Calculated properties

- surface step Ni(CO)4(ads) → Ni(CO)3(ads) + CO(ads) on Ni/Si-terminated NiSi(111) with a preadsorbed I coverage of 4.3 nm⁻², lateral cell area: 1.16 nm²: rev-vdW-DF2 Ni–C distance in the transition state, breaking bond 2.70 Å, imaginary frequency of the transition state (magnitude, rigid slab) 30 1/cm, net adsorbate charge at the transition state from Bader analysis -2.16 e, zero-point energy correction to the forward activation energy -0.01 eV